Computed values

MACE-MPA-0+D3(BJ) (machine-learned potential) gives orthorhombic In3GaAs3P (Amm2) a bulk modulus of 60 GPa.
GGA-PBEsol predicts that a substitutional molybdenum impurity at the tantalum site in tetragonal Ta2WRu (P4/mmm) (1/16 substitution) has a lattice constant a of 3.170 Å, a lattice constant c of 6.349 Å, a mean distance from the doped site to its 8 nearest neighbours of 2.738 Å and a change in volume per atom of -0.348 %.